Calculated properties

In$_{0.278}$Bi$_{1.722}$Se$_3$ (R$\bar{3}$m), disordered solid solution
functional: DFT-HSE06
calculated band gap: 1.15 eV